First-principles data

PBEsol + Landauer transport gives Ni at the Σ3 (111)[1-10] symmetric tilt grain boundary (coherent twin) in fcc Rh (substituting for Rh, 1.33 solute atoms per nm²) (remark: the same calculation in r2SCAN missed its lab check on pure metals' clean boundaries; what a magnetic solute adds depends strongly on the functional; the functionals differ on the solute's moment; may not be converged; its magnetic state is unsure) a ΔγGB (specific resistance change from the clean GB) of 0.0307 fΩ m², a specific resistance (resistance × area) of 0.109 fΩ m², a mean electron reflection probability of 19.3 % and an area-normalized Landauer conductance of 1.775 ×10¹⁵ S/m².
PBEsol + Landauer transport gives Ta at the Σ9 (111)/(-1-15)[1-10] asymmetric tilt grain boundary in fcc Cu (substituting for Cu, 3.01 solute atoms per nm²) (remark: the same calculation in r2SCAN missed its lab check on pure metals' clean boundaries; a lower structure may exist; the solute changed the boundary's structure; may not be converged) a ΔγGB (specific resistance change from the clean GB) of 0.301 fΩ m², a specific resistance (resistance × area) of 0.445 fΩ m², a R̄ (incident from (111) grain) of 32.8 %, a R̄ (incident from (-1-15) grain) of 33.9 % and an area-normalized Landauer conductance of 0.7495 ×10¹⁵ S/m².
r2SCAN + Landauer transport predicts that S at the Σ9 (114)[1-10] symmetric tilt grain boundary in fcc Ir (interstitial, 3.19 solute atoms per nm²) (remark: this method missed its lab check on pure metals' clean boundaries; a lower structure may exist; the solute changed the boundary's structure; may not be converged) has a ΔγGB (specific resistance change from the clean GB) of 0.138 fΩ m², a specific resistance (resistance × area) of 0.688 fΩ m², a mean electron reflection probability of 58.5 % and an area-normalized Landauer conductance of 0.8504 ×10¹⁵ S/m².
LAK + Landauer transport predicts that O at the Σ5 (001) twist grain boundary in fcc Al (interstitial, 1.25 solute atoms per nm²) (remark: the same calculation in r2SCAN missed its lab check on pure metals' clean boundaries; the solute changed the boundary's structure; may not be converged) has a ΔγGB (specific resistance change from the clean GB) of 0.040 fΩ m², a specific resistance (resistance × area) of 0.342 fΩ m², a mean electron reflection probability of 33.0 % and an area-normalized Landauer conductance of 0.9641 ×10¹⁵ S/m².
PBEsol + Landauer transport gives Ta at the Σ3 [1-10] symmetric tilt grain boundary with (111) boundary plane in bcc W (substituting for W, 5.75 solute atoms per nm²) (remark: the same calculation in r2SCAN missed its lab check on pure metals' clean boundaries; the functionals differ widely on the added resistance; may not be converged) a ΔγGB (specific resistance change from the clean GB) of 0.040 fΩ m², a specific resistance (resistance × area) of 1.46 fΩ m², a mean electron reflection probability of 57.5 % and an area-normalized Landauer conductance of 0.3951 ×10¹⁵ S/m².